{"compound": "KO6ScSn2", "space_group": "Amm2", "system": "in the unit cell of KScTi2O6", "method": "revPBE", "calculated band gap [eV]": 2.69}